Simulation summary

GGA-PBEsol gives the (010) surface of MgSb2 [#11] (film 4.0 angstroms in thickness) a work function of 4.26 eV.
SCAN gives F-site O (O_F) in lithium hexafluoroferrate [#162] (16.7% O doping) a net spin moment of the cell of 4 μB and a largest spin moment on one atom of 3.214 μB.